Q: What does PET-OMat-S (machine-learned potential) give for monoclinic Cr16CoNi (space group C2/m, #12)?
A: The B0 is 206 GPa.

Q: What does MACE-MPA-0 (machine-learned potential) give for trigonal CdCo2F6 (space group P-31m, #162)?
A: The B0 is 75 GPa.

Q: What does PET-OMat-S (machine-learned potential) give for Co4AsP3S4 (space group Cm)?
A: The B0 is 141 GPa.

Q: What does PET-OMat-S+D3(BJ) (machine-learned potential) give for orthorhombic ScNbPt2Sn2 (space group Pmn21, #31)?
A: The B0 is 140 GPa.

Task: estimate the rVV10 result for rhombohedral ScBiSe3 (space group R3m, #160).
Answer: B0 38 GPa

Q: What does r²SCAN give for triclinic Sr3Mg3Sn2O (space group P1, #1)?
A: The B0 is 32 GPa.

Q: What does PET-OMat-S (machine-learned potential) give for Ir5RhCo10 (space group C222)?
A: The B0 is 147 GPa.

Q: What does GGA-PBEsol give for rhombohedral Co2PdNi2 (space group R-3m, #166)?
A: The B0 is 225 GPa.

Task: estimate the MACE-MPA-0 (machine-learned potential) result for trigonal TiVMo2N4 (space group P3m1, #156).
Answer: B0 369 GPa

Task: estimate the GGA-PBEsol result for Sc2Zr6SO (space group Fm-3m).
Answer: B0 117 GPa

Task: estimate the GGA-PBEsol result for tetragonal BaMg3La2 (space group P4/mmm, #123).
Answer: B0 28 GPa

Q: What does PET-OMAD-S (machine-learned potential) give for hexagonal Mg3Y3CuSi2 (space group P-62m, #189)?
A: The B0 is 67 GPa.